Simulation summary

compound, space group, method, cohesive energy [eV/atom], states at Fermi level [per eV per atom]
Cr4C3N, P-6m2, r2SCAN meta-GGA, 5.30, 0.279